## Ag3Ga3SiSe8 (P-4, no. 81)
r2SCAN+rVV10 results
bulk modulus B_0: 50 GPa

## Ti4W2Al3C3 (C2/c, no. 15)
r2SCAN meta-GGA results
bulk modulus B_0: 180 GPa

## FeNiSi (Pnma, no. 62)
r2SCAN meta-GGA results
bulk modulus B_0: 173 GPa

## Ti2CrMnIr2Al2 (P-4m2, no. 115)
r2SCAN meta-GGA results
bulk modulus B_0: 202 GPa

## Hf4ZnAlC2 (P-6m2, no. 187)
r2SCAN meta-GGA results
bulk modulus B_0: 139 GPa

## SiAs2Te4 (R-3m, no. 166)
r2SCAN+rVV10 results
bulk modulus B_0: 40 GPa

## CaNiSn3 (I4mm, no. 107)
r2SCAN meta-GGA results
bulk modulus B_0: 67 GPa

## Ta2PtS6 (C2/m, no. 12)
r2SCAN+rVV10 results
bulk modulus B_0: 50 GPa